At the DFT-HSE06 level, trigonal CaGeN2 (P3m1, No. 156) shows a volume of 13 A^3/atom.

According to the study of doping limits (r²SCAN+rVV10, against HSE06's band edges), NiAs-type MgSe (P63/mmc) has a p-type doping limit above the VBM of -0.25 eV, an n-type doping limit below the CBM of 0.40 eV and a larger of the n-type and p-type doping limits of 0.40 eV.

At the DFT-r2SCAN level, a (100) slab of orthorhombic Be2AsN3 (Cmc21, No. 36) shows a VBM depth below vacuum of 6.6 eV.

At the r²SCAN+U+rVV10 level, VF4 (C2/c) shows an enthalpy of formation of -3.0 eV per atom. In the lab, VF4 (P21/c) shows a formation enthalpy of -1404 kJ/mol, or -2.9103 eV/atom (298 K).

At the DFT-r2SCAN level, a He_i center in cubic Mg3N2 (Ia-3, No. 206) shows a binding energy Eb of one inserted He atom of -1.28 eV, an excess volume of the cell with one added He atom over the pristine cell of 3.0 Å³ and a total magnetic moment of the cell with one extra He atom relative to the pristine cell of 0.00 μ_B.

At the DFT-r2SCAN level, a (010) slab of monoclinic Al2Si2O7 (P21/c, No. 14) shows a surface energy of 1.5 J/m².

According to DFT-r2SCAN, tetragonal ZrCo2Si2 (I4/mmm, No. 139) has a mean formation energy of a set of vacancies of 2.23 eV.

According to r²SCAN+rVV10, hexagonal Nb4In2SnB2 (P-6m2, No. 187) has an enthalpy of formation of -0.4 eV per atom.

At the DFT-r2SCAN level, rhombohedral Tm2Rh3Ge (R-3m, No. 166) shows a K0 of 156 GPa.

At the DFT-r2SCAN level, tetragonal ScTi2TaN4 (I4/mmm, No. 139) shows an enthalpy of formation of -1.8 eV per atom.

At the DFT-r2SCAN level, orthorhombic MgCd2ZnO4 (Imma, No. 74) shows an elastic shear modulus of 65 GPa and a modulus of elasticity in tension of 172 GPa.

At the r²SCAN+rVV10 level, Sn3GeS8 (P-3m1) shows a D_calc of 4.26 g/cm3, an energy above the convex hull of competing phases of 46 meV per atom and an energy of cohesion of 3.70 eV per atom.

According to DFT-r2SCAN, Ba3Mg4Si4 (Immm) has a net spin moment of 0.0 Bohr magnetons per atom.

According to DFT-r2SCAN, the (132) surface of Co2Ni8OsPt9 (I4/m) (slab: large) has a meta-GGA (r2SCAN) adsorption energy for *N of -0.89 eV, a meta-GGA (r2SCAN) adsorption energy for *O of -0.22 eV and a difference in adsorption energies (N minus O) at the r²SCAN level of -0.67 eV.

According to DFT-r2SCAN, Ruddlesden-Popper Sr3Fe2O6 (I4/mmm) has a D_calc of 5.18 g/cm3, an energy above the convex hull of competing phases of -25 meV per atom and an energy of cohesion of 5.41 eV per atom.

At the DFT-r2SCAN level, rhombohedral Sc4N3 (R-3m, No. 166) shows a D_calc of 3.94 g/cm3, an energy above the convex hull of competing phases of 12 meV per atom, an energy of cohesion of 6.22 eV per atom and an electronic density of states at the Fermi level N(EF) of 0.25 per eV per atom.